First-principles data

MgCd3SnSiO8 [R3m, rhombohedral]
functional: DFT (r2SCAN)
ΔH_mix relative to Mg4SnSiO8 (F-43m) and Cd4SnSiO8 (F-43m): 27.56 meV atom⁻¹